Calculated properties

Crystal & Symmetry & Case & Functional & Remark & Result \\
\hline
orthorhombic Fe$_{2}$PtNi & Pmmm & (110) slab, 4.3 Å thick layer & DFT-PBE & - & near-Fermi-level density of states (DOS, window half-width ≈ 0.2 eV) 1.105 states/eV per atom; DOS spin polarization near E$_{F}$ -65.27 %; maximum atom-resolved spin moment 3.044 Bohr magnetons \\
monoclinic HfTaSe$_{4}$ & P2/m & free-standing 2D crystal, 2 ML & optB88-vdW & - & near-Fermi-level density of states (DOS, window half-width ≈ 0.2 eV) 0.386 states/eV per atom \\
hexagonal TiSSe & P6$_{3}$mc & free-standing 2D crystal, 2 ML & DFT (LDA) & - & near-Fermi-level density of states (DOS, window half-width ≈ 0.2 eV) 0.276 states/eV per atom \\
rock-salt LaS & Fm-3m & - & DFT (LDA) & - & near-Fermi-level density of states (DOS, window half-width ≈ 0.2 eV) 0.549 states/eV per atom; average band velocity magnitude at E$_{F}$ 7.186 10⁵ m/s \\
B20 NiSi & P2$_{1}$3 & (110) slab, 9.5 Å thick layer & DFT-r2SCAN & - & near-Fermi-level density of states (DOS, window half-width ≈ 0.2 eV) 0.371 states/eV per atom \\
Pt2Si3 & P63/mmc & (11-20) surface, 5.9 Å film & DFT-PBE & doubtful & near-Fermi-level density of states (DOS, window half-width ≈ 0.2 eV) 0.371 states/eV per atom \\
tetragonal Na$_{2}$Au & I4/mcm & (101) slab, 11.2 Å thick layer & DFT-PBE & doubtful & near-Fermi-level density of states (DOS, window half-width ≈ 0.2 eV) 0.331 states/eV per atom \\
TaMo & - & (010) film, about 14 Å thick ({110} on the underlying cubic axes), with W for the outermost Ta & BLYP & - & near-Fermi-level density of states (DOS, window half-width ≈ 0.2 eV) 0.679 states/eV per atom \\
orthorhombic HfGe$_{2}$ & Cmcm & (001) slab, 9.3 Å thick layer & DFT-r2SCAN & - & near-Fermi-level density of states (DOS, window half-width ≈ 0.2 eV) 0.339 states/eV per atom \\
CrMnAlSb & P21 & - & r²SCAN+rVV10 & - & near-Fermi-level density of states (DOS, window half-width ≈ 0.2 eV) 0.548 states/eV per atom; DOS spin polarization near E$_{F}$ -68.35 %; maximum atom-resolved spin moment 2.936 Bohr magnetons \\
tetragonal SrRu$_{2}$As$_{2}$ & I4/mmm & - & DFT-PBEsol & - & near-Fermi-level density of states (DOS, window half-width ≈ 0.2 eV) 0.348 states/eV per atom \\
cubic SnSTe & F-43m & (001) slab, 16.9 Å thick layer & DFT-PBE & - & near-Fermi-level density of states (DOS, window half-width ≈ 0.2 eV) 0.282 states/eV per atom \\
CuTiSn & P63mc & (10-10) surface, 15.3 Å film & DFT-PBE & - & near-Fermi-level density of states (DOS, window half-width ≈ 0.2 eV) 0.709 states/eV per atom \\
orthorhombic SiC & Pmma & (100) slab, 9.0 Å thick layer & DFT-PBEsol & - & near-Fermi-level density of states (DOS, window half-width ≈ 0.2 eV) 0.114 states/eV per atom \\
ScNb2VB4 & Amm2 & - & RPBE & - & near-Fermi-level density of states (DOS, window half-width ≈ 0.2 eV) 0.468 states/eV per atom \\
GaBSb2 & R3m & - & WC & doubtful & near-Fermi-level density of states (DOS, window half-width ≈ 0.2 eV) 0.053 states/eV per atom \\